With transition-state theory on rev-vdW-DF2//r2SCAN+rVV10, we obtain for the reaction O-H* + HfCl4 → O-HfCl3* + HCl at a full inhibitor layer of bis(dimethylamino)dimethylsilane (bound by SiMe2(NMe2)2 + H* → SiC4H12N* + C2H7N; 2.1 per nm²) on amorphous SiO2 with 4.1 OH/nm² (1.45 nm² supercell, gas pressure 10 Pa) (remark: not checked against measurements; from a constrained structure, not a true saddle; one patch of a glass that a learned potential made; the slab has a lower form; the top may be a constrained point on the way into the layer; with estimated vibrations) a log10 of the site-normalized net reaction rate in s⁻¹ at 150 °C, with competing channels neglected of 2.6, a log10 of the site-normalized net reaction rate in s⁻¹ at 250 °C, with competing channels neglected of 1.9 and a log10 of the site-normalized net reaction rate in s⁻¹ at 350 °C, with competing channels neglected of 1.5.